Simulation summary

| Formula | Space group | System | Functional | Bader charge of the Ta atom (defect charge +3) [e] | Bader charge of the Ta atom (defect charge +2) [e] | Bader charge of the Ta atom (defect charge +1) [e] | Bader charge of the Ta atom (defect charge 0) [e] |
|---|---|---|---|---|---|---|---|
| ordered Mg0.75Cd0.25Te | #215 | Ta(Cd) center, an ordered alloy | r2SCAN+rVV10 | 1.57 | 1.44 | 1.26 | 1.01 |